First-principles data

| formula | space group | functional | C_abs/V of a small sphere in water (400–700 nm) [μm²/μm³] | C_abs/V of a small sphere in water (700–1350 nm) [μm²/μm³] |
|---|---|---|---|---|
| Ta8NbMo2 | No. 12 | r2SCAN meta-GGA | 14 | 5.0 |